[r2SCAN ΔSCF on r2SCAN+rVV10 geometries] clean Cu(111), N atom (bonded to C and Mo, and to Cu of the surface) of intact adsorbed Mo(NtBu)2(NMe2)2, coverage 0.67 per nm² (remark: not checked against measurements): core-level N 1s binding-energy shift (relative to N bonded to C and Mo in gaseous Mo(NtBu)2(NMe2)2, after adding the adsorbate-free surface's work function) = 0.33 eV, initial-state part of the N 1s shift (relative to N bonded to C and Mo in gaseous Mo(NtBu)2(NMe2)2, after adding the adsorbate-free surface's work function) = 2.42 eV, final-state (screening) part of the N 1s shift (relative to N bonded to C and Mo in gaseous Mo(NtBu)2(NMe2)2, after adding the adsorbate-free surface's work function) = -2.09 eV
[optB88-vdW//rev-vdW-DF2] the reaction Si3H8* → SiH3SiH2SiH2* + H* on Si-terminated NiSi2(111) precovered with 1.7 PF3 per nm², 1.15 nm² cell (remark: the same calculation in rev-vdW-DF2 missed its lab check on clean surfaces' barriers; only an estimate, as no saddle converged; it binds differently on the clean surface): coverage-induced shift of the transition-state energy from its clean-surface value, both relative to the gas phase = -0.13 eV
[binary-encounter-Bethe (BEB) theory on G0W0 levels//ωB97X-D3(BJ)] gaseous SiBr2I2, name: dibromodiiodosilane (remark: not checked against measurements): total ionization cross section at an incident electron energy of 70 eV = 21.9 Å², total ionization cross section at an incident electron energy of 100 eV = 20.1 Å², total ionization cross section at an incident electron energy of 200 eV = 14.6 Å², total ionization cross section at an incident electron energy of 500 eV = 8.01 Å², total ionization cross section at an incident electron energy of 1000 eV = 4.72 Å²
[rev-vdW-DF2] further Al atom added to Rh(111) with an existing Al coverage of 11.9 atoms nm⁻², 1.01 nm² cell (remark: the surface itself rearranges; the layer rearranges into a higher form than its reference, and a lower one may exist; the search may have missed a lower arrangement of the layer): net atoms-in-molecules (AIM) charge of the adsorbate = 0.93 e, ΔΦ_ads = -0.02 eV, top harmonic vibrational frequency of the adsorbed species = 244 cm-1